DFT results

At the HISS level, an O vacancy near the monoclinic-HfO2(001)/amorphous-SiO2 interface (0.2 Å from interface 1 in m-HfO2) (remark: one site in one model; a metastable level in HSE06; the same calculation in HSE06 missed its lab check) shows a transition level above valence band of monoclinic HfO2 (+1/0) of 3.30 eV.